First-principles data

When TiMn2As4 in C2/m is calculated with DFT (r2SCAN), the Vzz at the Ti nucleus is -3.13 ×10²¹ V/m², the electric field gradient asymmetry η at the titanium nucleus is 0.42, the abs(CQ) for Ti is 18.7 MHz, the highest ν_NQR(Ti) is 3.94 MHz, the Vzz at the Mn nucleus is -2.64 ×10²¹ V/m² and the electric field gradient asymmetry η at the manganese nucleus is 0.15.
When strontia (SrO) in No. 194 is calculated with DFT (r2SCAN), the Vzz at the Sr nucleus is -1.59 ×10²¹ V/m², the electric field gradient asymmetry η at the strontium nucleus is 0.00, the abs(CQ) for Sr is 11.7 MHz, the highest ν_NQR(Sr) is 1.95 MHz, the Vzz at the O nucleus is -0.71 ×10²¹ V/m² and the electric field gradient asymmetry η at the oxygen nucleus is 0.00.
When Sr5In4Sn in No. 123 is calculated with DFT (r2SCAN), the Vzz at the Sn nucleus is -7.06 ×10²¹ V/m² and the electric field gradient asymmetry η at the tin nucleus is 0.00.
We ran r2SCAN+rVV10 on Cr2VTe6 in No. 12 and found that its Vzz at the Cr nucleus is 1.01 ×10²¹ V/m², its electric field gradient asymmetry η at the chromium nucleus is 0.75, its abs(CQ) for Cr is 3.68 MHz, its highest ν_NQR(Cr) is 2.00 MHz, its Vzz at the V nucleus is -1.82 ×10²¹ V/m² and its electric field gradient asymmetry η at the vanadium nucleus is 0.19.
We ran r2SCAN+rVV10 on C28H32NiP2S2 in No. 2 and found that its Vzz at the Ni nucleus is -7.45 ×10²¹ V/m², its electric field gradient asymmetry η at the nickel nucleus is 0.38, its abs(CQ) for Ni is 29.2 MHz, its highest ν_NQR(Ni) is 14.9 MHz, its Vzz at the P nucleus is -7.04 ×10²¹ V/m² and its electric field gradient asymmetry η at the phosphorus nucleus is 0.07.
When CsLiNpSe3 in Cmcm is calculated with r2SCAN+rVV10, the Vzz at the Cs nucleus is 6.09 ×10²¹ V/m², the electric field gradient asymmetry η at the cesium nucleus is 0.10, the abs(CQ) for Cs is 0.505 MHz, the highest ν_NQR(Cs) is 0.108 MHz, the Vzz at the Li nucleus is 0.049 ×10²¹ V/m² and the electric field gradient asymmetry η at the lithium nucleus is 0.86.
We ran r2SCAN+rVV10 on Na3PaSe4 in Cmmm and found that its Vzz at the Pa nucleus is -23.7 ×10²¹ V/m² and its electric field gradient asymmetry η at the protactinium nucleus is 0.79.
We ran DFT (r2SCAN) on CaB2TeO6 in No. 148 and found that its Vzz at the Ca nucleus is -2.00 ×10²¹ V/m², its electric field gradient asymmetry η at the calcium nucleus is 0.00, its abs(CQ) for Ca is 1.97 MHz, its highest ν_NQR(Ca) is 0.423 MHz, its Vzz at the B nucleus is 2.64 ×10²¹ V/m² and its electric field gradient asymmetry η at the boron nucleus is 0.00.